HSE06 gives the (110) inverse Heusler Mn2CoGa surface (4.0 Å thick film) a magnetic moment of 2.49 μB/atom.
r²SCAN+rVV10 gives Si_{Al} (site 1 of 5) in NiAg4Al5 (Pm) (1/20 substitution) a ΔE_sub of 1.04 eV.
GFN1-xTB (tight binding) predicts that GaAl7P7As (Cm) has a bulk modulus B0 of 69 GPa.
r²SCAN+SOC gives Nb_{Zr}^0 (site 1 of 2) in Zr4NbN5 (R-3m) (supercell size: 30 atoms) a D(E) averaged from about 0.4 eV below to about 0.4 eV above EF of 0.301 states/eV per atom.
HSE06 gives the (100) HfTi2O surface (Cmmm) (9.2 Å thick film) a theoretical band gap of 0.00 eV.
r²SCAN+D3(BJ) predicts that Pt3TeS5 (Cm) has an average volume per atom of 19.8 A^3/atom.
LDA predicts that V_{Br}^0 in Tl2WCl4Br2 (C2/m) (vs. pure elements, 36 atoms/cell) (remark: doubtful: it includes the strain energy of another functional's geometry) has a formation enthalpy of 3.38 eV.
mBEEF predicts that Sc5CuSe2S6 (R3m) (remark: doubtful: it includes the strain energy of another functional's geometry) has a mixing energy relative to Sc5CuS8 and Sc5CuSe8 in the F-43m structure of 5.355 meV per atom.
TM gives La2ZrRuAs2O2 (P-4m2) an average volume per atom of 19.0 A^3/atom.
MACE-MPA-0 (machine-learned potential) predicts that Sc5SiS4 (I4/m) has a bulk modulus B0 of 90 GPa.
HISS predicts that Sc4RhPd2Ag (R-3m) has a theoretical band gap of 0.00 eV.
HSE06 predicts that Cs2ReFBr5 (I4mm) (remark: not the ground state) has a theoretical band gap of 2.68 eV.
HSE06 gives the (10-10) surface of Mg5Bi (R32) (9.6 Å film) an electron work function of 3.49 eV.
HSE06 predicts that the (100) Ga3PAs2 surface (C2) (11.8 Å thick film) has a theoretical band gap of 1.60 eV.
r2SCAN predicts that Sn_{Al} in UPd5Al2 (I4/mmm) (doped with 25% tin) has a D(E) averaged from about 0.4 eV below to about 0.4 eV above EF of 0.564 states/eV per atom, a spin polarization ratio near the Fermi energy of 58.35 %, a total spin moment per cell of 4.712 μB and a maximum local spin moment of 2.399 μB.
rev-vdW-DF2 predicts that the (001) surface of rock-salt AgF (Fm-3m) (7.3 Å film) (remark: doubtful: it includes the strain energy of another functional's geometry) has a surface energy γ of 0.37 J m⁻².
r²SCAN+D4 predicts that the (110) surface of AuAlS2 (P2/c) (12.6 Å film) has an ionization potential of 6.17 eV.
r²SCAN+D4 predicts that In2GaTe2Se (I4mm) has a ΔEf of -0.37 eV/atom.
rev-vdW-DF2 predicts that the (11-20) Sc4Ru2ZnGa surface (R-3m) (11.4 Å thick film) has an electron work function of 3.97 eV.
HISS+SOC gives the (110) KTlSe3 surface (Cmc21) (12.0 Å thick film) an electron affinity χ of 3.56 eV.
MN15 gives scheelite-type BaWO4 (I41/a) a theoretical widest band gap in the vicinity of the Fermi level of 8.166 eV and a theoretical E_LUMO − E_HOMO of 8.166 eV.
r2SCAN gives the (010) Y3Sc2InN6 surface (Cmmm) (14.2 Å thick film) an ionization potential of 3.47 eV.
BEEF-vdW predicts that CsCl-type RuSi (Pm-3m) has a D(E) averaged from about 0.4 eV below to about 0.4 eV above EF of 0.167 states/eV per atom.
r2SCAN gives V_{Cs}^0 (11-fold site) in Cs2Sb (Pnma) (supercell size: 48 atoms) a theoretical widest band gap in the vicinity of the Fermi level of 0.468 eV and a theoretical E_LUMO − E_HOMO of 0.000 eV.